Calculated properties

| Formula | Case | Functional | Remark | Forward barrier from the adsorbed state [eV] | Barrier height relative to the separated reactants [eV] | Reverse activation barrier with respect to the adsorbed final state [eV] | Effective barrier (largest energy rise from an earlier to a later state along the pathway, including desorption) [eV] |
|---|---|---|---|---|---|---|---|
| Ge(111) surface with each topmost Ge atom bonded to one H atom | etch step (*Ge)SiI3 + I2(g) → *GeI + SiI4(g) (I2 breaking the last Si-Ge back bond), cell area 1.25 nm² | RPBE//r²SCAN+rVV10 | r2SCAN+rVV10 missed its lab check on barriers; a lower path may exist | 1.37 | 1.52 | 2.97 | 1.52 |